DFT results

InV3O8 [P1]
functional: r2SCAN+U
saturation magnetisation μ_0M_s: 0.16 T